Compound & Symmetry & System & Theory & Remark & Result \\
\hline
Sb$_{2}$F$_{7}$ & P2$_{1}$/m & valence-band holes & HSE06+SOC & - & absolute Seebeck coefficient S(T = 300 K) at doping level N = 1e+18 cm⁻³ 618 μV/K; absolute Seebeck coefficient S(T = 300 K) at doping level N = 1e+19 cm⁻³ 420 μV/K; absolute Seebeck coefficient S(T = 300 K) at doping level N = 1e+20 cm⁻³ 226 μV/K; absolute Seebeck coefficient S(T = 300 K) at doping level N = 1e+21 cm⁻³ 69 μV/K \\
Mg3NF3 & Pm-3m & holes & r²SCAN+SOC & - & absolute Seebeck coefficient S(T = 900 K) at doping level N = 1e+18 cm⁻³ 852 μV/K; absolute Seebeck coefficient S(T = 900 K) at doping level N = 1e+19 cm⁻³ 654 μV/K; absolute Seebeck coefficient S(T = 900 K) at doping level N = 1e+20 cm⁻³ 456 μV/K; absolute Seebeck coefficient S(T = 900 K) at doping level N = 1e+21 cm⁻³ 267 μV/K \\
CuIn$_{3}$P$_{2}$Te$_{2}$ & P$\bar{4}$m2 & - & r²SCAN and r²SCAN+rVV10 & - & wavenumber of the highest-lying longitudinal polar phonon 320 cm⁻¹ \\
caesium platinide (Cs$_{2}$Pt) & P6$_{3}$/mmc & - & r²SCAN+SOC & The undoped crystal's own electrons and holes change the coefficient by 10 μV/K or more up to 10¹⁸ per cm³ at 900 K, and the second set's often at heavier doping and lower temperature too. Those values hang on the gap, and on giving electrons and holes the same relaxation time. HSE06 gives these bands a gap of 2.17 eV; The holes are so heavy that they may hop rather than move in bands, which the calculation assumes & relaxation-time-normalized electrical conductivity of the undoped crystal parallel to the a axis at 900 K 0.0021 ×10¹⁸ per Ω m s; intrinsic c-axis conductivity normalised by the relaxation time τ at 900 K 0.0070 ×10¹⁸ per Ω m s \\
tsumgallite (gallium oxide hydroxide) & - & temp. 300 K & r2SCAN & - & lattice thermal conductivity κ$_{L}$ of an individual 100 nm crystallite along the a axis 5.4 W/(m·K); b-axis lattice thermal conductivity of a single 100 nm grain 12 W/(m·K); c-axis κ$_{ph}$ within one 100 nm crystallite 5.4 W/(m·K) \\
Ag$_{2}$CuMnO$_{4}$ & P2/m & - & r²SCAN+U & - & Ag phonon band center 120 cm⁻¹; Cu phonon band center 208 cm⁻¹; Mn phonon band center 328 cm⁻¹; O phonon band center 452 cm⁻¹ \\
La$_{2}$CuInS$_{5}$ & Pnma & temp. 300 K & r2SCAN & - & κ$_{L}$ along a 1.1 W/(m·K); κ$_{L}$,b 1.8 W/(m·K); c-axis lattice thermal conductivity 0.98 W/(m·K) \\
cesium magnesium ferrocyanide (Cs$_{2}$MgFe(CN)$_{6}$) & Fm$\bar{3}$m & - & r2SCAN & - & vibrational contribution to the free energy at 50 K 98 meV/atom; vibrational contribution to the free energy at 100 K 94 meV/atom; vibrational contribution to the free energy at 200 K 80 meV/atom; vibrational contribution to the free energy at 298 K 59 meV/atom; vibrational contribution to the free energy at 600 K -38 meV/atom; vibrational contribution to the free energy at 1000 K -219 meV/atom \\
VAu$_{2}$ & Immm & - & r2SCAN & - & V phonon band center 196 cm⁻¹; Au phonon band center 97 cm⁻¹ \\
BaAu$_{2}$GeSe$_{2}$S$_{2}$ & C2 & temp. 600 K & r²SCAN+rVV10 & - & cubic force at classical thermal amplitudes (% of harmonic) 30; percentage contribution of four-phonon processes to the scattering of heat-carrying phonons 22; coherences' conductivity κ$_{C}$ as a percentage of total lattice thermal conductivity 17 \\
zirconium disulphide (ZrS$_{2}$) & R$\bar{3}$m & - & HSE06+SOC & - & relaxation-time-normalized electrical conductivity of the undoped crystal parallel to the a axis at 900 K 0.00098 ×10¹⁸ per Ω m s; intrinsic c-axis conductivity normalised by the relaxation time τ at 900 K 0.0010 ×10¹⁸ per Ω m s \\
La$_{2}$H$_{4}$S & R$\bar{3}$m & temp. 300 K & r2SCAN & - & lattice thermal conductivity κ$_{L}$ of an individual 100 nm crystallite along the a axis 12 W/(m·K); b-axis lattice thermal conductivity of a single 100 nm grain 12 W/(m·K); c-axis κ$_{ph}$ within one 100 nm crystallite 5.4 W/(m·K) \\